Computed values

monoclinic CHLiO2 (C2/c, no. 15)
functional: r2SCAN+rVV10
gap slope with pressure: -97.0 meV/GPa
calculated gap slope with log volume: 1.67 eV
calculated least direct gap slope with log volume: 1.27 eV
hydrostatic bulk modulus: 17.2 GPa

monoclinic Ta2Ni7 (C2/m, no. 12)
functional: r2SCAN
shear modulus: 96.8 GPa
Young's modulus: 257 GPa
Poisson ratio: 0.33
density: 12.1 g/cm³
hydrostatic bulk modulus: 250 GPa
universal anisotropy index: 1.9

triclinic NaScSn2F8 (P-1, no. 2)
functional: r2SCAN+rVV10
electrons per atom (filled shells, Sc 3d): 1.0
band centre from the valence band top (filled shells, Sc 3d): -4.32 eV
electrons per atom (filled shells, Sn 5s): 1.7
band centre from the valence band top (filled shells, Sn 5s): -2.97 eV
electrons per atom (filled shells, Sn 5p): 0.9
band centre from the valence band top (filled shells, Sn 5p): -3.29 eV

VRuB3 (Cmcm)
functional: r2SCAN
nearest neighbours (B–B): 1.71 Å
nearest neighbours (Ru–B): 2.16 Å
nearest neighbours (V–B): 2.33 Å